Calculated properties

formula & space group & functional & remark & harmonic mean of the directional hole effective masses [m_e] \\
\hline
CH3Br & P21/c & LDA & doubtful & 3.086 \\